Task: estimate the ωB97X-D3(BJ) result for the gas-phase protonolysis TS for Ta(NH2)I4 + NH3 → Ta(NH2)2I3 + HI (singlet pathway, elementary step 1 of 2).
Answer: separation of the hydrogen and iodine atoms between which the reaction forms a bond 2.38 Å and MBO of the H–I bond that forms in the reaction 0.26